Computed values

At the r²SCAN+rVV10 level, a (111) slab in vacuum with 5 cation layers cleaved from bulk cubic HfO2 (space group P-43m) (at +1.5% biaxial strain, bare, held to its symmetry) (remark: not checked against measurements) shows a total energy of the uncleaved crystal at matching strain relative to that of undeformed monoclinic bulk (space group P21/c) of 164.8 meV per cation. At the LDA on r²SCAN+rVV10 geometries level, a free-standing (110) slab of tetragonal (P42/nmc) Hf0.5Zr0.5O2 with 6 cation layers (indexed on a 3.6 × 3.6 × 5.2 Å cell, Hf and Zr in alternate planes, at -1.5% biaxial strain, bare) (remark: not checked against measurements) shows a total energy of the uncleaved crystal at matching strain relative to that of undeformed monoclinic bulk (space group P21/c) of 74.3 meV per cation. According to LDA on r²SCAN+rVV10 geometries, a (111) slab in vacuum with 5 cation layers cleaved from bulk cubic ZrO2 (space group P-43m) (at +3% biaxial strain, bare, held to its symmetry) (remark: not checked against measurements) has a total energy of the uncleaved crystal at matching strain relative to that of undeformed monoclinic bulk (space group P21/c) of 149.1 meV per cation.